compound; space group; functional; constant-volume specific heat capacity at 298 K [J/g·K]
GdYV2O8; I-4m2; r2SCAN; 0.467